Calculated properties

crystal  space group  method  remark  energy of mixing from Mg3Y3Au2Ag and Cd3Y3Au2Ag in the P-62m structure [meV/atom]
orthorhombic Mg2CdY3Au2Ag  No. 38  DFT (LDA)  doubtful: it includes the strain energy of another functional's geometry  -11.47